Calculated properties

* C1 Ta1 (Fm-3m), free-standing 0.79 nm diameter [110] nanowire, 14 atoms per unit cell, composition Ta7C7, competing magnetic state with local moments up to 0.38 μ_B summing to 0.93 μ_B: DFT (r2SCAN) (remark: magnetic here, unlike the bulk, perhaps spuriously; functionals differ widely on its moments) relative energy per 14-atom cell (above its spin state with moments of up to 0.38 μB that sum to 0.79 μB) -0.009 eV